Simulation summary

Task: estimate the harmonic transition-state theory on r²SCAN+rVV10//rev-vdW-DF2 result for the reaction Ir(EtCp)(cod)* → Ir(EtCp)* + cod* on Ir(111) precovered with 5.0 O per nm² (1.61 nm² cell, cod: 1,5-cyclooctadiene) (remark: the same calculation in rev-vdW-DF2 missed its lab check on clean surfaces' barriers; the barrier may be too high, as the path starts above the reactants' lowest state; DFT didn't follow the whole path; may be too fast, as any rise to the separated fragments isn't counted).
Answer: log10 of the forward rate constant in s⁻¹ (200 °C) -3.1, log10 of the forward rate constant in s⁻¹ (300 °C) -0.3 and log10 of the forward rate constant in s⁻¹ (400 °C) 1.7

Task: estimate the harmonic transition-state theory on r²SCAN+rVV10//rev-vdW-DF2 result for *CHC(O)O + *O → *CC(O)O + *OH on Ru(10-15) (remark: the same calculation in rev-vdW-DF2 missed its lab check on barriers).
Answer: log10 of the forward rate constant in s⁻¹ (200 °C, per site at unit coverages) -5.0, log10 of the forward rate constant in s⁻¹ (300 °C, per site at unit coverages) -1.8, log10 of the forward rate constant in s⁻¹ (400 °C, per site at unit coverages) 0.5 and log10 of the backward rate constant in s⁻¹ (300 °C, per site at unit coverages) -4.1

Task: estimate the harmonic transition-state theory on r²SCAN+rVV10//rev-vdW-DF2 result for the reaction SiHCl3* → SiHCl2* + Cl* on Rh(211) (remark: the same calculation in rev-vdW-DF2 missed its lab check on barriers; it probably has a faster way to split; the saddle is mainly another motion than the bond's breaking; the slab's lower magnetic state isn't used; further bonds break past the saddle).
Answer: log10 of the forward rate constant in s⁻¹ (200 °C) 12.5, log10 of the forward rate constant in s⁻¹ (300 °C) 12.5, log10 of the forward rate constant in s⁻¹ (400 °C) 12.6, log10 of the backward rate constant in s⁻¹ (300 °C, per site at unit coverages) -6.3 and log10 of the reaction probability per collision from the gas (300 °C) 0.0

Task: estimate the harmonic transition-state theory on optB88-vdW//rev-vdW-DF2 result for the reaction Mo(PhEt)2* → Mo(cyclo[C(CHCH3)CHCHCHCHCH])(PhEt)* + H* on Mo(110) (PhEt: ethylbenzene) (remark: the same calculation in rev-vdW-DF2 missed its lab check on barriers).
Answer: log10 of the forward rate constant in s⁻¹ (200 °C) 9.9, log10 of the forward rate constant in s⁻¹ (300 °C) 10.5, log10 of the forward rate constant in s⁻¹ (400 °C) 11.0, log10 of the backward rate constant in s⁻¹ (300 °C, per site at unit coverages) -18.8 and log10 of the reaction probability per collision from the gas (300 °C) 0.0

Task: estimate the harmonic transition-state theory on r²SCAN+rVV10//rev-vdW-DF2 result for MoF6_ads → MoF5_ads + F_ads on silicon-terminated tetragonal MoSi2(112) (remark: the same calculation in rev-vdW-DF2 missed its lab check on barriers; the saddle is mainly another motion than the bond's breaking).
Answer: log10 of the forward rate constant in s⁻¹ (200 °C) 8.1, log10 of the forward rate constant in s⁻¹ (300 °C) 8.9, log10 of the forward rate constant in s⁻¹ (400 °C) 9.5, log10 of the backward rate constant in s⁻¹ (300 °C, per site at unit coverages) -2.7 and log10 of the reaction probability per collision from the gas (300 °C) 0.0

Q: What does harmonic transition-state theory on r²SCAN+rVV10//rev-vdW-DF2 give for the reaction CHC* → CH* + C* on Al/Co-terminated CoAl(110) (remark: the same calculation in rev-vdW-DF2 missed its lab check on barriers; the slab's lower magnetic state isn't used)?
A: The log10 of the forward rate constant in s⁻¹ (200 °C) is -3.0, the log10 of the forward rate constant in s⁻¹ (300 °C) is -0.2, the log10 of the forward rate constant in s⁻¹ (400 °C) is 1.7 and the log10 of the backward rate constant in s⁻¹ (300 °C, per site at unit coverages) is -0.3.

Q: What does harmonic transition-state theory on optB88-vdW//rev-vdW-DF2 give for the surface reaction CH2C(C)O_ads → CH2CO_ads + C_ads over Pt(111) (remark: the same calculation in rev-vdW-DF2 missed its lab check on barriers)?
A: The log10 of the forward rate constant in s⁻¹ (200 °C) is 5.4, the log10 of the forward rate constant in s⁻¹ (300 °C) is 6.7, the log10 of the forward rate constant in s⁻¹ (400 °C) is 7.7 and the log10 of the backward rate constant in s⁻¹ (300 °C, per site at unit coverages) is 3.7.

Task: estimate the harmonic transition-state theory on RPBE//rev-vdW-DF2 result for the reaction SiH2Cl2* → SiH2Cl* + Cl* on Si-terminated C49-TiSi2(021) (axes a < c < b) (remark: DFT didn't follow the whole path; the reactant is unbound in this method, so this means little).
Answer: log10 of the forward rate constant in s⁻¹ (200 °C) 3.1, log10 of the forward rate constant in s⁻¹ (300 °C) 4.6 and log10 of the forward rate constant in s⁻¹ (400 °C) 5.6

Q: What does harmonic transition-state theory on RPBE//rev-vdW-DF2 give for Co(C2H4)Cl(a) → CoCl(a) + C2H4(a) on the cobalt (0001) surface?
A: The log10 of the forward rate constant in s⁻¹ (200 °C) is 12.0, the log10 of the forward rate constant in s⁻¹ (300 °C) is 12.1, the log10 of the forward rate constant in s⁻¹ (400 °C) is 12.2 and the log10 of the backward rate constant in s⁻¹ (300 °C, per site at unit coverages) is 10.9.

Q: What does harmonic transition-state theory on RPBE//rev-vdW-DF2 give for SiHCl2* → SiHCl* + Cl* on Ru/Si-terminated RuSi(110) with the CsCl structure?
A: The log10 of the forward rate constant in s⁻¹ (200 °C) is 3.9, the log10 of the forward rate constant in s⁻¹ (300 °C) is 5.4, the log10 of the forward rate constant in s⁻¹ (400 °C) is 6.5 and the log10 of the backward rate constant in s⁻¹ (300 °C, per site at unit coverages) is 10.7.

Q: What does harmonic transition-state theory on r²SCAN+rVV10//rev-vdW-DF2 give for dissociation of adsorbed Cu(CH3C(O)CHC(CH2)O) into Cu* and CH3C(O)CHC(CH2)O* on Cu(111) (remark: the same calculation in rev-vdW-DF2 missed its lab check on barriers)?
A: The log10 of the forward rate constant in s⁻¹ (200 °C) is 6.2, the log10 of the forward rate constant in s⁻¹ (300 °C) is 7.4, the log10 of the forward rate constant in s⁻¹ (400 °C) is 8.2 and the log10 of the backward rate constant in s⁻¹ (300 °C, per site at unit coverages) is 10.8.

Q: What does harmonic transition-state theory on RPBE//rev-vdW-DF2 give for the reaction SiHN(CH3)2* → SiN(CH3)2* + H* on Ni/Si-terminated NiSi(111)?
A: The log10 of the forward rate constant in s⁻¹ (200 °C) is 7.3, the log10 of the forward rate constant in s⁻¹ (300 °C) is 8.4, the log10 of the forward rate constant in s⁻¹ (400 °C) is 9.2 and the log10 of the backward rate constant in s⁻¹ (300 °C, per site at unit coverages) is 4.3.

Q: What does harmonic transition-state theory on rev-vdW-DF2 give for SiFI3* dissociation to SiI3* + F* on Si-terminated PtSi(011) (cell axes ordered b < a < c) (remark: this method missed its lab check on barriers; a pose with a barely broken bond is lower; the path may rise further; only an estimate, as no saddle converged; further bonds break past the saddle)?
A: The log10 of the forward rate constant in s⁻¹ (200 °C) is 11.4, the log10 of the forward rate constant in s⁻¹ (300 °C) is 11.6, the log10 of the forward rate constant in s⁻¹ (400 °C) is 11.8 and the log10 of the backward rate constant in s⁻¹ (300 °C, per site at unit coverages) is -1.5.

Q: What does harmonic transition-state theory on r²SCAN+rVV10//rev-vdW-DF2 give for the bond scission of adsorbed Ti(CH2)(CH3) that gives Ti(CH3)* and CH2* on the Al-terminated (110) surface of Al3Ti (remark: the same calculation in rev-vdW-DF2 missed its lab check on barriers; may include the slab's own magnetism; the saddle has no imaginary mode on a rigid slab)?
A: The log10 of the forward rate constant in s⁻¹ (200 °C) is 1.7, the log10 of the forward rate constant in s⁻¹ (300 °C) is 3.9 and the log10 of the forward rate constant in s⁻¹ (400 °C) is 5.4.

Task: estimate the harmonic transition-state theory on r²SCAN+rVV10//rev-vdW-DF2 result for AlH(CH3)Cl* → Al(CH3)Cl* + H* on Al/Ir-terminated IrAl(110) (remark: the same calculation in rev-vdW-DF2 missed its lab check on barriers; a bond is so stretched that an adsorbate may be little more than its pieces; no saddle was found on the path).
Answer: log10 of the forward rate constant in s⁻¹ (200 °C) 11.3, log10 of the forward rate constant in s⁻¹ (300 °C) 11.7 and log10 of the forward rate constant in s⁻¹ (400 °C) 12.0